Calculated properties

We ran Boltzmann equation in PET-OMat, on a structure that the potential relaxed and DFT didn't on tetragonal Mg2ZnVO4 (P4/mmm) (temperature: 300) and found that its Tr(κ_L)/3 at room temperature (BTE, ML interatomic potential) is 11.94 W/m-K, its largest principal value of the lattice thermal conductivity tensor at room temperature (machine learning interatomic potential, phonon BTE) is 12.03 W/m-K, its smallest principal value of the MLIP-based BTE lattice thermal conductivity tensor at room temperature is 11.77 W/m-K, its max/min LTC anisotropy at room temperature (MLIP-BTE) is 1.02, its directionally averaged lattice thermal conductivity κ_L of the isotopically pure crystal at room temperature from the phonon BTE with an ML potential is 12.14 W/m-K and its avg. phonon linewidth/frequency (300 K, BTE, ML potential) is 2.62 %.
In the lab, Be2SiO4 (phenacite, R-3) shows a linear thermal expansion coefficient of 6.4 10⁻⁶/K. We ran DFT (r2SCAN) on Be2SiO4 (I-42d) and found that its mean linear thermal expansion coefficient at room temperature within the full quasi-harmonic approximation (r2SCAN) is 3.9 ×10⁻⁶ K⁻¹, its fraction of the positive contribution to thermal expansion canceled by modes with negative Grüneisen parameters at room temperature (r2SCAN) is 1 % and its κ_lat/α_linear (r2SCAN, 300 K) is 22.33 MW/m.
When trigonal BiMnSbO6 (P312) is calculated with r2SCAN+rVV10, the density is 7.10 g cm⁻³, the energy relative to competing phases is 10 meV atom⁻¹ and the atomization energy per atom is 4.62 eV/atom.
We ran phonons alone in r2SCAN, at 300 K on hexagonal ZrTiInC (P63mc) (spin-orbit: if heavy) and found that its resistivity due to phonon scattering at room temperature, calculated with the r2SCAN functional and any correction for spin-orbit interaction is 14.39 μΩ·cm and its electron λ_mfp (300 K, r2SCAN, any SOC correction applied) is 15.7 nm.